Simulation summary

compound & space group & functional & result \\
\hline
RbKHgSe & F-43m & r²SCAN + spin-orbit coupling & magnitude of the valence-band spin splitting 0.00 meV; VB spin-splitting coefficient α 0.08 eV Å; CB spin splitting 6 meV; coefficient α of the linear-in-k spin splitting in the conduction band 0.24 eV Å \\
BaSbAsO6 & P312 & r²SCAN + spin-orbit coupling & magnitude of the valence-band spin splitting 19 meV; CB spin splitting 0.00 meV \\